Computed values

At the transition-state theory on optB88-vdW//r2SCAN+rVV10 level, the reaction O-H* + SiH2(NEt2)2 → O-SiH(NEt2)2* + H2 (SiH2(NEt2)2 = bis(diethylamino)silane) on amorphous SiO2 with 4.1 OH per nm² (1.45 nm² cell, gas at 10 Pa) (remark: r2SCAN+rVV10 missed its lab check on sticking probabilities; one patch of a glass that a learned potential made; the adsorbed and transition states count from slightly different forms of the surface; the slab has a lower form; with estimated vibrations) shows a common logarithm of the net per-site reaction rate in s⁻¹ at 150 °C, competition from other reactions ignored of -5.7, a common logarithm of the net per-site reaction rate in s⁻¹ at 250 °C, competition from other reactions ignored of -4.5, a common logarithm of the net per-site reaction rate in s⁻¹ at 350 °C, competition from other reactions ignored of -4.4 and a common logarithm of the net per-site reaction rate in s⁻¹ at 450 °C, competition from other reactions ignored of -4.4.